- platinum niobium nitride Pt₂Nb₁₁N₁₀ (P3m1): r²SCAN maximum local moment m_max 0.11 μ_B, magnetization 0.02 T, absolute value of the spin polarization at EF 2 %
- CaCu5-type Ni₅Th: r²SCAN maximum local moment m_max 0.40 μ_B, magnetization 0.19 T, absolute value of the spin polarization at EF 49 %, min(E_non-FM) − EFM 16 meV per magnetic atom